Computed values

Q: What does r²SCAN+U give for Li5VCl8 (space group Cmmm)?
A: The a-axis electron effective mass is 5.1 m0.

Q: What does r²SCAN shifted to the HSE06 gap give for AgIrF5 (space group C2/c)?
A: The refractive index n along [010] at λ = 589 nm is 2.08, the refractive index at 589 nm for light polarized nearly perpendicular to the ab plane is 2.45 and the index of refraction at 589 nm along a principal axis tilted 9° from a is 3.09.

Task: estimate the HSE06 result for CuMgO2 (space group I41/amd).
Answer: computed direct band gap 3.05 eV

Task: estimate the r²SCAN result for CeYCu2Si2 (space group P-3m1).
Answer: nearest-neighbour Cu–Si distance 2.39 Å, nearest-neighbour Y–Cu distance 3.04 Å and nearest-neighbour Ce–Si distance 3.15 Å